## HfTe [No. 129], sheet, 1-layer
LDA results
energy of cleavage: 0.47 J/m²

## BiSb3Te6 [No. 6], sheet, thickness of 2 layers
r2SCAN+D3(BJ) results
remark: doubtful
energy of cleavage: 0.28 J/m²

## CoSb2O3Br2 [No. 2], sheet, 1-layer
rVV10 results
remark: not the ground state
energy of cleavage: 0.30 J/m²

## TaFeTe2 [P3m1], sheet, 1 layer
r2SCAN+rVV10 results
energy of cleavage: 0.34 J/m²

## AsO2 [Pnma], sheet, 1 layer
r2SCAN+D3(BJ) results
energy of cleavage: 0.97 J/m²

## Sb6S3Se2Te4 [No. 8], sheet, thickness of 2 layers
rVV10 results
energy of cleavage: 0.39 J/m²

## HfPt2S6 [R-3], sheet, 3 layers
r2SCAN+D3(BJ)-ATM results
energy of cleavage: 0.27 J/m²

## VCdI4 [No. 12], sheet, thickness of 2 layers
MACE-MPA-0+D3(BJ) (machine-learned potential) results
energy of cleavage: 0.24 J/m²